compound & symmetry & functional & net magnetization [μB/atom] \\
\hline
tetragonal strontium molybdate(VI) & - & r²SCAN+U & 0.0 \\
PtNiO$_{3}$ & R3c & r2SCAN & 0.0 \\
CoNiAgO$_{4}$ & P2/c & r2SCAN & 0.0 \\
PtPd$_{4}$Li$_{5}$ & P4/m & r2SCAN & 0.0 \\
CsGaP2 & P-421m & LDA & 0.0 \\
MoV$_{7}$Nb$_{3}$Ti & P3m1 & r2SCAN & 0.0 \\
VBa$_{2}$N$_{3}$ & Cmce & r2SCAN & 0.0 \\
ordered Sr$_{1.5}$Ca$_{1.5}$Sn$_{0.5}$Ge$_{0.5}$S$_{4}$ & R3m & r²SCAN+rVV10 & 0.0 \\